Computed values

C in bcc W (at the Σ13 (510)[001] STGB) (interstitial site, solute coverage 3.91 atoms/nm²) was studied in PBEsol + SOC + Landauer transport (remark: the same calculation in r2SCAN missed its lab check on pure metals' clean boundaries; may not be converged), where its additional specific resistance due to the solute equals 0.623 fΩ m², its resistance-area product equals 1.57 fΩ m², its mean electron reflectivity equals 56.0 % and its G/A (Landauer) equals 0.3578 ×10¹⁵ S/m².